Computed values

With r²SCAN, we obtain for orthorhombic Sr₃CaMg₃ [#65] a resistivity–mean free path product along the worst axis of 22.2 ×10⁻¹⁶ Ω m². Calculations on orthorhombic Cu₁₄AgGa [#38] with r²SCAN yield a resistivity–mean free path product along the worst axis of 9.61 ×10⁻¹⁶ Ω m². With r²SCAN, we obtain for orthorhombic Mg₂Pd₅Ag [#55] a resistivity–mean free path product along the worst axis of 13.3 ×10⁻¹⁶ Ω m². Calculations on tetragonal Ni₂CuAgN [#123] with r²SCAN yield a resistivity–mean free path product along the worst axis of 29.6 ×10⁻¹⁶ Ω m² and a transport spin polarisation of -8 %. With r²SCAN, we obtain for orthorhombic Ca₂Fe₂Co₃C₄ [#69] a resistivity–mean free path product along the worst axis of 54.4 ×10⁻¹⁶ Ω m² and a transport spin polarisation of 33 %. Calculations on orthorhombic Zr₂Co₅B₄ [#69] with r²SCAN yield a resistivity–mean free path product along the worst axis of 19.5 ×10⁻¹⁶ Ω m². With r²SCAN, we obtain for tetragonal LaNiAuGe₂ [#119] a resistivity–mean free path product along the worst axis of 16.8 ×10⁻¹⁶ Ω m². Calculations on monoclinic NiPdAs₆ [#12] with r²SCAN yield a resistivity–mean free path product along the worst axis of 19.0 ×10⁻¹⁶ Ω m². Calculations on rhombohedral Ca₂Pd₆ZnB [#166] with r²SCAN yield a resistivity–mean free path product along the worst axis of 26.3 ×10⁻¹⁶ Ω m². Calculations on Y6PSe3S2 [C2/m] with r²SCAN yield a resistivity–mean free path product along the worst axis of 33.1 ×10⁻¹⁶ Ω m². With r²SCAN, we obtain for orthorhombic Ba₂Pd₂Al [#43] a resistivity–mean free path product along the worst axis of 43.1 ×10⁻¹⁶ Ω m². Calculations on Sc2Pd [P-62m] with r²SCAN yield a resistivity–mean free path product along the worst axis of 33.5 ×10⁻¹⁶ Ω m². With r²SCAN, we obtain for rhombohedral Y₃ScRh₈ [#160] a resistivity–mean free path product along the worst axis of 17.6 ×10⁻¹⁶ Ω m². With r²SCAN, we obtain for orthorhombic Ca₅MgPd₆ [#71] a resistivity–mean free path product along the worst axis of 18.1 ×10⁻¹⁶ Ω m². Calculations on monoclinic LaCuAg [#12] with r²SCAN yield a resistivity–mean free path product along the worst axis of 26.0 ×10⁻¹⁶ Ω m². With r²SCAN, we obtain for orthorhombic Sc₂Zr₃Zn₃ [#71] a resistivity–mean free path product along the worst axis of 41.9 ×10⁻¹⁶ Ω m².